Calculated properties

Q: What does RPBE//rev-vdW-DF2 give for scission of surface-bound COOH into surface-bound CO and OH on Mo(111) (remark: not checked against measurements)?
A: The Δ_rE for separately adsorbed species is -0.93 eV.

Q: What does optB88-vdW//rev-vdW-DF2 give for RuO4(a) → RuO3(a) + O(a) on the Ru(10-11) facet (remark: this method puts whole depositions too far uphill)?
A: The Δ_rE for separately adsorbed species is -0.46 eV.